Simulation summary

formula, symmetry, functional, result
ScSe (scandium monoselenide), P-6m2, MS-B86bl, density of states N(E) averaged over approximately E_F ± 0.2 eV 1.335 states/eV per atom; average v_F 2.415 10⁵ m/s
K2ZnSnSeTe3, Cm, PBEsol, density of states N(E) averaged over approximately E_F ± 0.2 eV 0.127 states/eV per atom